CaNi2Si2 (space group I4/mmm, #139)
functional: r²SCAN
G-modulus: 62.7 GPa
modulus of elasticity: 159 GPa
lateral contraction ratio ν: 0.27
density ρ: 4.69 g/cm^3
bulk modulus B: 114 GPa
universal anisotropy: 0.24

Ag3Ga3Mg10 (space group P-62m, #189)
functional: r²SCAN
G-modulus: 31.8 GPa
modulus of elasticity: 79.2 GPa
lateral contraction ratio ν: 0.24
density ρ: 4.06 g/cm^3
bulk modulus B: 51.3 GPa
universal anisotropy: 0.08

P4Pd4Ti5 (space group I4/m, #87)
functional: r²SCAN
G-modulus: 75.8 GPa
modulus of elasticity: 199 GPa
lateral contraction ratio ν: 0.31
density ρ: 6.96 g/cm^3
bulk modulus B: 176 GPa
universal anisotropy: 0.58

Ba4P4Si (space group P4_2/nmc, #137)
functional: r²SCAN+rVV10
G-modulus: 21.3 GPa
modulus of elasticity: 55.1 GPa
lateral contraction ratio ν: 0.29
density ρ: 4.22 g/cm^3
bulk modulus B: 44.1 GPa
universal anisotropy: 0.68

As2SeY3 (space group P-3m1, #164)
functional: r²SCAN
G-modulus: 54.7 GPa
modulus of elasticity: 134 GPa
lateral contraction ratio ν: 0.22
density ρ: 5.60 g/cm^3
bulk modulus B: 80.6 GPa
universal anisotropy: 0.56

MgTaZn2 (space group P4/mmm, #123)
functional: r²SCAN
G-modulus: 62.1 GPa
modulus of elasticity: 155 GPa
lateral contraction ratio ν: 0.25
density ρ: 8.65 g/cm^3
bulk modulus B: 101 GPa
universal anisotropy: 1.8

O6PuSe2 (space group P2_1/c, #14)
functional: r²SCAN
G-modulus: 27.4 GPa
modulus of elasticity: 68.7 GPa
lateral contraction ratio ν: 0.25
density ρ: 6.27 g/cm^3
bulk modulus B: 40.2 GPa
universal anisotropy: 1.4

Na4Cr2O8·3H2O (space group Fdd2, #43)
functional: r²SCAN
G-modulus: 18.0 GPa
modulus of elasticity: 46.1 GPa
lateral contraction ratio ν: 0.28
density ρ: 2.49 g/cm^3
bulk modulus B: 34.4 GPa
universal anisotropy: 0.39

HfIn2S3 (space group P2_1/m, #11)
functional: r²SCAN+rVV10
G-modulus: 14.6 GPa
modulus of elasticity: 37.2 GPa
lateral contraction ratio ν: 0.27
density ρ: 5.76 g/cm^3
bulk modulus B: 24.6 GPa
universal anisotropy: 3.1

Ba6Co5O15 (space group P1, #1)
functional: r²SCAN+U
G-modulus: 50.6 GPa
modulus of elasticity: 131 GPa
lateral contraction ratio ν: 0.30
density ρ: 6.16 g/cm^3
bulk modulus B: 106 GPa
universal anisotropy: 0.54

ZrNi2 (space group Fd-3m)
functional: r²SCAN
G-modulus: 81.4 GPa
modulus of elasticity: 212 GPa
lateral contraction ratio ν: 0.30
density ρ: 8.39 g/cm^3
bulk modulus B: 181 GPa
universal anisotropy: 0.02

MnO4Zn3 (space group Pmn2_1, #31)
functional: r²SCAN+U
G-modulus: 36.3 GPa
modulus of elasticity: 100 GPa
lateral contraction ratio ν: 0.38
density ρ: 5.35 g/cm^3
bulk modulus B: 142 GPa
universal anisotropy: 0.06

In11La3Ni (space group P4/mmm, #123)
functional: r²SCAN
G-modulus: 30.6 GPa
modulus of elasticity: 78.5 GPa
lateral contraction ratio ν: 0.28
density ρ: 7.56 g/cm^3
bulk modulus B: 59.5 GPa
universal anisotropy: 0.09

nadorite (ClO2PbSb)
functional: r²SCAN
G-modulus: 26.4 GPa
modulus of elasticity: 68.5 GPa
lateral contraction ratio ν: 0.30
density ρ: 6.93 g/cm^3
bulk modulus B: 51.2 GPa
universal anisotropy: 1.6
expt.: density 7.02 g/cm³ (nadorite, single crystal, measured specific gravity)

AgRh3Zn4 (space group P4/mmm, #123)
functional: r²SCAN
G-modulus: 73.3 GPa
modulus of elasticity: 192 GPa
lateral contraction ratio ν: 0.31
density ρ: 10.3 g/cm^3
bulk modulus B: 172 GPa
universal anisotropy: 0.67

AgAlS2 (space group P3m1, #156)
functional: r²SCAN
G-modulus: 33.1 GPa
modulus of elasticity: 87.7 GPa
lateral contraction ratio ν: 0.33
density ρ: 4.50 g/cm^3
bulk modulus B: 83.4 GPa
universal anisotropy: 1.1
expt.: AgAlS2 (chalcopyrite, I-42d): density 3.94 g/cm³